First-principles data

crystal	functional	remark	breaking Ru-C bond distance at the TS [angstrom]	forming C-H bond distance at the TS [angstrom]	ν‡ (magnitude of the imaginary frequency, fixed slab) [1/cm]	Bader charge on the adsorbate in the transition state (net) [e]	ZPE correction to Ea,fwd [eV]
the reaction RuO(CH3)F3* + H* → RuOF3* + CH4* on Ru(0001)	rev-vdW-DF2	a much lower path may exist; the saddle is mainly another motion than the bond's breaking	2.10	2.08	37	-1.68	0.08